First-principles data

At the r2SCAN on r2SCAN+rVV10 geometries level, 2H-phase MoSe2 (P63/mmc) with 4.17% Fe-for-Mo substitution (dopant concentration 6.7×10²⁰ cm⁻³) (bulk layered crystal, periodic neutral dopants, undoped r2SCAN+rVV10 lattice, site symmetry mm2, no SOC) (remark: not checked against measurements; another form is close in energy, and other methods may prefer it) shows a share of the conduction band edge on Fe of 11 % and a spin splitting of the conduction band edge (minority minus majority) of -0.059 eV.